Calculated properties

Calculations on Cd$_{2}$HgSSe$_{2}$ (P-3m1, no. 164) with DFT-r2SCAN yield an E$_{form}$ of -0.46 eV/atom.
With r2SCAN+rVV10, we obtain for rhodium manganese selenide (RhMnSe$_{4}$) (C2/m, no. 12) a calculated VBM–CBM gap of 0.00 eV.
Calculations on Pt$_{2}$SiSn (Fdd2, no. 43) (keeping the Pt$_{2}$GeSn lattice) with DFT-r2SCAN yield a density of states within about 0.4 eV of the Fermi energy of 0.375 states/eV per atom.
Calculations on TaSi$_{4}$C$_{5}$ (P3m1, no. 156) with GFN1-xTB (tight binding) yield a minimum optical phonon frequency ω$_{min}$ at the Γ point (imaginary modes negative) of 71.04 cm⁻¹.